Q: What does r²SCAN-D4/SMD//B3LYP-D4 with no outer waters and a literature proton hydration energy give for the aqueous equilibrium [Mg(C4H4O6)(H2O)5] ⇌ [Mg(C4H3O6)(H2O)4]⁻ + H2O + H⁺ (ligand, in any protonation state: L-tartrate) (remark: the same calculation in ωB97M-V/SMD missed its lab check; the method's mean absolute error on like measurements is 4.0 log units)?
A: The pK_a at 25 °C is 16.0.

Task: estimate the DLPNO-CCSD(T)/CBS//B3LYP-D4 plus ωB97M-V/SMD solvation with no outer waters and a literature proton hydration energy result for the acid dissociation [Hg(C$_2$H$_3$N$_3$)(H$_2$O)$_5$]²⁺ ⇌ [Hg(C$_2$H$_3$N$_3$)(OH)(H$_2$O)]⁺ + 3 H$_2$O + H⁺ in water (ligand, in any protonation state: 1,2,4-triazole) (remark: the same calculation in ωB97M-V/SMD missed its lab check; the method's mean absolute error on like measurements is 4.4 log units).
Answer: pK_a at 25 °C -9.0

Q: What does ωB97M-V/C-PCM//B3LYP-D4 with no outer waters and a literature proton hydration energy give for the ionization equilibrium [Ru(C$_3$H$_2$O$_4$)(H$_2$O)$_4$] + H$_2$O ⇌ H⁺ + [Ru(C$_3$H$_2$O$_4$)(OH)(H$_2$O)$_4$]⁻ in water (ligand, in any protonation state: malonate) (remark: the same calculation in ωB97M-V/SMD missed its lab check)?
A: The pK_a at 25 °C is 14.9.